Calculated properties

Calculations on the gas-phase dissociative ionization e⁻ + SnMe3(vinyl) → SnMe2(vinyl)⁺ + CH3 + 2 e⁻ with r²SCAN-D4//ωB97X-D3(BJ) (remark: not checked against measurements) yield a thermochemical onset at 0 K of 9.01 eV. Calculations on the gas-phase dissociative ionization e⁻ + Ir(MeCp)(CO) → Ir(MeCp)⁺ + CO + 2 e⁻ with ωB97M-V//ωB97X-D3(BJ) (remark: not checked against measurements; a ground state's spin is unsure) yield a thermochemical onset at 0 K of 9.00 eV. With B2GP-PLYP-D3(BJ)//ωB97X-D3(BJ), we obtain for dissociative electron ionisation of an isolated InCl2(AsH3) molecule into InCl(AsH3)⁺, atomic chlorine and 2 outgoing electrons (remark: not checked against measurements) a thermochemical onset at 0 K of 10.32 eV. Calculations on the gas-phase dissociative ionization e⁻ + SiCl(NMe2) → Si(NMe2) + Cl⁺ + 2 e⁻ with B2GP-PLYP-D3(BJ)//ωB97X-D3(BJ) (remark: not checked against measurements) yield a thermochemical onset at 0 K of 17.34 eV. Calculations on the gas-phase dissociative electron attachment e⁻ + CH2NHMe → CH3NHCH + H⁻ (parent molecule: methylaminomethyl radical) with CCSD(T)//ωB97X-D3(BJ) (remark: not checked against measurements) yield a thermochemical onset at 0 K of 2.24 eV. With PBE0-D3(BJ)//ωB97X-D3(BJ), we obtain for the gas-phase electron-impact dissociative ionization OsO3F2 + e⁻ → O⁺ + OsO2F2 + 2e⁻ (remark: not checked against measurements) a thermochemical onset at 0 K of 17.25 eV. With ωB97M-V//ωB97X-D3(BJ), we obtain for gas-phase dissociative attachment (e + Rh(N2) → N2 + Rh⁻) (remark: not checked against measurements; an atom's spin-orbit lowering may be too small) a thermochemical onset at 0 K of -0.04 eV. With r²SCAN-D4//ωB97X-D3(BJ), we obtain for the gas-phase dissociative electron attachment e⁻ + SiMeI → SiI⁻ + CH3 (remark: not checked against measurements) a thermochemical onset at 0 K of 1.15 eV.